Calculations on Sc substituting for Hf in HfZrO4 in I-4m2 (1 in 5) with MACE-MPA-0 (machine-learned potential) yield a substitution energy of 1.62 eV.
With SevenNet-l3i5 (machine-learned potential), we obtain for Au substituting for Pt (next to 3 Fe, 1 Mo and 4 Sn) in MoFePt2Sn2 in R3m (1 in 8) a substitution energy of 1.33 eV.